HgCu<sub>2</sub>SiSe<sub>4</sub> (I-42m) by PBEsol => bulk modulus B 69 GPa
MgCd4Te5 (Imm2) by PBEsol (remark: doubtful) => mean high-frequency relative permittivity 8.042, n<sub>∞</sub> (orientational average) 2.836
Al<sub>3</sub>AgAs<sub>2</sub>Te<sub>2</sub> (P-4m2) by PET-OMAD-S (machine-learned potential) => G<sub>H</sub> 22.84 GPa, modulus of elasticity (Hill average) 60.43 GPa, C11 93.94 GPa, C12 29.87 GPa, C13 45.79 GPa, C33 81.30 GPa
PbPtCd<sub>2</sub>Sr (I4mm) by PBEsol (remark: without LO-TO splitting) => highest Γ-point phonon frequency 136 cm^-1
Cd2HgZnS4 (R3m), +3% uniaxial strain along [1-100] by PET-OMat-S (machine-learned potential) => mean atomic volume 25 Å^3/atom
chalcopyrite-type zinc tin antimonide, uniaxial strain ∥ [110]: -3% by HISS => computed energy gap 0.7 eV [measured: unstrained ZnSnSb2 (chalcopyrite, I-42d): band gap = 0.4 eV]
θ-manganese mononitride (I4/mmm), +3% [110] uniaxial strain, lateral dimensions fixed by PBEsol => electronic density of states near the Fermi level (within about 0.4 eV) 0.493 states/eV per atom, maximum phonon frequency at Γ (simulation cell) 517.8 cm^-1, largest local spin magnetic moment μ<sub>spin</sub> 2.849 Bohr magnetons, elastic strain energy 9.047 meV per atom, uniaxial tensile stress (negative in compression) 10.67 GPa [measured: unstrained MnN (θ, tetragonally distorted rocksalt, I4/mmm): ordered moment = 3.3 μB (for Mn, 298 K, neutron powder diffraction)]
ZrZn2Si (P4/mmm) by HSE06 => electronic density of states near the Fermi level (within about 0.2 eV) 0.242 states/eV per atom, avg. Fermi velocity v<sub>F</sub> 8.445 10⁵ m/s, G<sub>H</sub> 75.07 GPa, modulus of elasticity (Hill average) 184.9 GPa, C11 224.0 GPa, C12 78.53 GPa